Calculated properties

According to binary-encounter-Bethe (BEB) theory on Hartree-Fock orbitals with an ωB97M-V threshold, gaseous SnMe2(tBu) (name: (tert-butyl)dimethyltin) (remark: not checked against measurements) has a total ionisation cross section σ_ion for 50 eV electrons of 20.2 Å², a total ionisation cross section σ_ion for 70 eV electrons of 21.0 Å², a total ionisation cross section σ_ion for 100 eV electrons of 20.1 Å², a total ionisation cross section σ_ion for 200 eV electrons of 15.5 Å², a total ionisation cross section σ_ion for 500 eV electrons of 8.90 Å² and a total ionisation cross section σ_ion for 1000 eV electrons of 5.35 Å².